Calculated properties

zinc aluminum selenide in No. 121, under biaxial strain of +2% in the (110) plane; PBEsol (remark: without LO-TO splitting); top zone-centre optical mode: 397 cm⁻¹
CsRbHCl in No. 160, under biaxial strain of -0.8% in the (0001) plane; PET-OMat-S (machine-learned potential) (remark: without LO-TO splitting); top zone-centre optical mode: 561 cm⁻¹
Mn<sub>5</sub>Ru in No. 65; PBEsol (remark: doubtful; without LO-TO splitting); top zone-centre optical mode: 272 cm⁻¹
In<sub>2</sub>B<sub>3</sub>P<sub>3</sub>As<sub>2</sub> in No. 160; PET-OMAD-S (machine-learned potential) (remark: without LO-TO splitting); top zone-centre optical mode: 752 cm⁻¹